1. tetragonal Pd-Au-Ga compound Pd2AuGa2 (No. 127), (100) slab, 10.7 Å thick layer: r2SCAN+SOC WF 4.9 eV
2. orthorhombic zirconium niobium antimonide (ZrNbSb) (No. 62), (100) slab, 14.7 Å thick layer: optB88-vdW WF 3.2 eV
3. Zr2S (P-3m1), (11-20) surface, 14.1 Å film: DFT (PBEsol) WF 3.4 eV
4. Au5Ag (P-62m), (10-10) surface, 8.6 Å film: DFT (r2SCAN) WF 5.0 eV
5. Ca-Pd-Bi compound Ca2Pd2Bi, (100)-oriented slab, thickness ≈ 8 Å, indices referred to the ordered cell, Mg substituted for the outermost Ca: DFT (r2SCAN) WF 3.6 eV
6. As2Te3 (arsenic tritelluride), neutral point defect Va(As) in a sheet, supercell of 35 atoms: rMS-RPBEl WF 4.9 eV
7. BaPt2Zn2 (I4/mmm), (100) surface, 6.5 Å film: AM05 WF 2.9 eV
8. cubic rhodium zinc antimonide (RhZnSb) (No. 216), (110) slab, 4.3 Å thick layer: r2SCAN+D3(BJ) WF 4.4 eV
9. Cu2O (P43212), (101) surface, 3.5 Å film: r2SCAN+D3(BJ)-ATM WF 4.9 eV [experiment: Cu2O (Pn-3m): work function = 4.9 eV (photoemission spectroscopy)]
10. monoclinic rubidium nickel oxide (Rb4NiO4) (No. 12), (010) slab, 12.7 Å thick layer: DFT (PBEsol) WF 3.5 eV
11. tetragonal Ta-Mo compound Ta2Mo3 (No. 123), (101) slab, 12.5 Å thick layer: DFT (PBEsol) WF 3.8 eV
12. orthorhombic yttrium nickelate, (001) slab, 7.7 Å thick layer: DFT (LDA) WF 5.5 eV
13. TiNbSe (P4/nmm), sheet, 2 layers: HSE06+D3(BJ) (remark: doubtful) WF 4.4 eV
14. trigonal Ni-Au-In-Bi compound Ni3AuInBi (No. 156), (11-20) slab, 4.4 Å thick layer: AM05 WF 4.1 eV
15. tetragonal Ru-Rh-Ni-Al compound Ru2Rh2NiAl5 (No. 99), (110) slab, 8.4 Å thick layer: DFT (PBEsol) WF 4.8 eV
16. Ta3Ni2 (I4/mmm), (110) surface, 8.9 Å film: r2SCAN+rVV10 WF 4.8 eV
17. tetragonal V-Ru-Co compound V4Ru3Co (No. 123), (110) slab, 10.5 Å thick layer: DFT (r2SCAN) (remark: doubtful) WF 4.5 eV
18. trigonal ordered TaW4.5Mo0.5 (No. 164), (10-10) slab, 11.6 Å thick layer: hybrid DFT (HSE06) WF 4.2 eV
19. ordered W0.4Mo0.6S0.4Se1.6, point defect Al(Mo) (site 3 of 3) in a sheet, substitution level 1/6: DFT (PBEsol) WF 5.1 eV
20. hexagonal Ba-Cu-In compound BaCu2In (No. 194), (10-10) slab, 7.8 Å thick layer: TASK WF 2.4 eV
21. hcp aluminum (No. 194), (10-11) slab, 19.6 Å thick layer: DFT (PBEsol) WF 4.1 eV [experiment: Al (Fm-3m): work function = 4.08 eV (approximate, electrode metal)]
22. hexagonal CrGe (chromium monogermanide) (No. 191), (10-10) slab, 10.0 Å thick layer: DFT (LDA) WF 4.7 eV
23. hexagonal scandium ruthenium phosphide (Sc6RuP2) (No. 189), (10-10) slab, 6.2 Å thick layer: r2SCAN+rVV10+SOC WF 3.1 eV
24. tetragonal Ga2SbS4 (No. 87), (100) slab, 7.2 Å thick layer: AM05 WF 5.3 eV
25. Ca5ZnIn4, (110) film, about 8 Å thick: mBEEF WF 3.5 eV
26. LaTi2Ga4, (100) film, about 14 Å thick (on the ordered crystal's own axes), with Zn for the outermost Ga: HISS WF 4.4 eV
27. hexagonal Mg-Pd compound Mg3Pd (No. 194), (11-20) slab, 11.5 Å thick layer: DFT (r2SCAN) WF 3.9 eV
28. hexagonal Ti-Au-Al compound TiAuAl (No. 187), (11-20) slab, 8.7 Å thick layer: rev-vdW-DF2 WF 4.8 eV
29. monoclinic La6GeSe5 (No. 12), (010) slab, 19.3 Å thick layer: DFT (PBEsol) WF 2.5 eV
30. tetragonal La-Ag-Cu compound La5Ag4Cu (No. 123), (101) slab, 7.2 Å thick layer: hybrid DFT (HSE06) WF 3.0 eV
31. monoclinic tantalum tungsten molybdenum sulfide (TaWMo3S10) (No. 8), nanosheet, 1-layer-thick film: rVV10 WF 5.9 eV
32. tetragonal tantalum niobium germanide (Ta2NbGe2) (No. 127), (100) slab, 10.2 Å thick layer: DFT (LDA) WF 4.7 eV